1. ZnTe (zinc telluride), Geᵢ migration, charge state 0: HSE06 (remark: The lowest form's or the saddle's largest moves, in the smaller cell and then in HSE06, add up to over 0.8 Å, so HSE06's value is less sure; this method missed its lab check) three-dimensional diffusion barrier 0.44 eV